Relaxed structures from a DFT study of atomic C adsorbed on Al-terminated D023-ZrAl3(110)

They can include metastable forms and reference structures, such as a clean host or a free molecule. Learned potentials proposed many of the starting structures, and made any amorphous part.

A slab (Al66CZr18), relaxed in rev-vdW-DF2 with the first 48 atoms held:
85
Lattice="12.1265 0 0 -0.2084 12.1247 0 0 0 22.5" pbc="T T F"
Al 6.063 0 6
Al 0.993 1.01 6
Al 8.05 2.021 6
Al 2.979 3.031 6
Al 10.036 4.042 6
Al 4.966 5.052 6
Al -0.104 6.062 6
Al 6.952 7.073 6
Al 1.882 8.083 6
Al 8.938 9.094 6
Al 3.869 10.104 6
Al 10.925 11.114 6
Al 3.529 0.505 7.417
Zr 10.662 1.439 7.417
Zr 5.437 2.602 7.417
Al 0.444 3.537 7.417
Al 7.502 4.546 7.417
Zr 2.508 5.481 7.417
Zr 9.41 6.644 7.417
Al 4.416 7.579 7.417
Al 11.474 8.588 7.417
Zr 6.481 9.523 7.417
Zr 1.256 10.685 7.417
Al 8.389 11.62 7.417
Al 6.063 0 8.834
Al 0.993 1.01 8.834
Al 8.05 2.021 8.834
Al 2.979 3.031 8.834
Al 10.036 4.042 8.834
Al 4.966 5.052 8.834
Al -0.104 6.062 8.834
Al 6.952 7.073 8.834
Al 1.882 8.083 8.834
Al 8.938 9.094 8.834
Al 3.869 10.104 8.834
Al 10.925 11.114 8.834
Zr 3.451 0.581 10.25
Al 10.584 1.516 10.25
Al 5.515 2.525 10.25
Zr 0.522 3.46 10.25
Zr 7.423 4.623 10.25
Al 2.43 5.558 10.25
Al 9.488 6.567 10.25
Zr 4.495 7.502 10.25
Zr 11.396 8.665 10.25
Al 6.403 9.599 10.25
Al 1.334 10.608 10.25
Zr 8.467 11.543 10.25
Al 6.063 0 11.578
Al 8.065 2.001 11.591
Al 10.056 4.027 11.591
Al -0.104 6.062 11.578
Al 1.863 8.098 11.591
Al 3.853 10.123 11.591
Al 1.034 1.052 11.721
Al 2.989 3.041 11.725
Al 4.983 5.07 11.71
Al 6.935 7.055 11.71
Al 8.929 9.084 11.725
Al 10.884 11.072 11.721
Zr 5.498 2.602 13.029
Zr 2.507 5.542 13.029
Zr 9.411 6.583 13.029
Zr 6.42 9.523 13.029
Al 3.52 0.606 13.326
Zr 10.784 1.319 13.254
Al 0.546 3.53 13.326
Al 11.372 8.594 13.326
Zr 1.133 10.805 13.254
Al 8.398 11.519 13.326
Al 7.469 4.578 13.426
Al 4.449 7.546 13.426
Al 6.063 0 14.243
Al -0.104 6.062 14.243
Al 8.076 1.991 14.253
Al 10.066 4.015 14.253
Al 1.852 8.109 14.253
Al 3.842 10.133 14.253
Al 4.997 5.084 14.523
Al 6.921 7.041 14.523
C 0 0 14.628
Al 3.1 3.153 14.551
Al 8.818 8.971 14.551
Al 1.309 1.332 14.71
Al 10.609 10.793 14.71

A slab (Al66CZr18), relaxed in rev-vdW-DF2 with the first 48 atoms held:
85
Lattice="12.1265 0 0 -0.2084 12.1247 0 0 0 22.5" pbc="T T F"
Al 6.063 0 6
Al 0.993 1.01 6
Al 8.05 2.021 6
Al 2.979 3.031 6
Al 10.036 4.042 6
Al 4.966 5.052 6
Al -0.104 6.062 6
Al 6.952 7.073 6
Al 1.882 8.083 6
Al 8.938 9.094 6
Al 3.869 10.104 6
Al 10.925 11.114 6
Al 3.529 0.505 7.417
Zr 10.662 1.439 7.417
Zr 5.437 2.602 7.417
Al 0.444 3.537 7.417
Al 7.502 4.546 7.417
Zr 2.508 5.481 7.417
Zr 9.41 6.644 7.417
Al 4.416 7.579 7.417
Al 11.474 8.588 7.417
Zr 6.481 9.523 7.417
Zr 1.256 10.685 7.417
Al 8.389 11.62 7.417
Al 6.063 0 8.834
Al 0.993 1.01 8.834
Al 8.05 2.021 8.834
Al 2.979 3.031 8.834
Al 10.036 4.042 8.834
Al 4.966 5.052 8.834
Al -0.104 6.062 8.834
Al 6.952 7.073 8.834
Al 1.882 8.083 8.834
Al 8.938 9.094 8.834
Al 3.869 10.104 8.834
Al 10.925 11.114 8.834
Zr 3.451 0.581 10.25
Al 10.584 1.516 10.25
Al 5.515 2.525 10.25
Zr 0.522 3.46 10.25
Zr 7.423 4.623 10.25
Al 2.43 5.558 10.25
Al 9.488 6.567 10.25
Zr 4.495 7.502 10.25
Zr 11.396 8.665 10.25
Al 6.403 9.599 10.25
Al 1.334 10.608 10.25
Zr 8.467 11.543 10.25
Al 6.056 0.012 11.59
Al 8.035 2.016 11.587
Al 10.024 4.045 11.583
Al 12.004 6.069 11.564
Al 1.857 8.075 11.615
Al 3.88 10.082 11.588
Al 1.012 1.01 11.73
Al 2.958 3 11.713
Al 4.981 5.071 11.712
Al 6.945 7.081 11.709
Al 8.973 9.117 11.715
Al 10.932 11.102 11.728
Zr 10.635 1.454 13.044
Zr 9.408 6.65 13.043
Zr 6.526 9.599 13.038
Zr 5.404 2.671 13.11
Zr 2.474 5.489 13.069
Zr 1.32 10.627 13.089
Al 4.552 7.693 13.229
Al 3.474 0.577 13.371
Al 11.456 8.603 13.446
Al 8.48 11.587 13.429
Al 0.492 3.425 13.453
Al 7.387 4.697 13.45
Al 6.101 0.075 14.241
Al 8.038 2.079 14.241
Al 10.006 4.044 14.23
Al 11.937 6.021 14.205
Al 3.95 10.22 14.267
Al 2.005 8.056 14.431
Al 0.991 0.975 14.541
Al 2.959 2.958 14.544
Al 6.969 7.166 14.545
Al 8.974 9.123 14.539
Al 10.957 11.096 14.546
C 3.448 6.692 14.554
Al 4.847 5.265 14.732
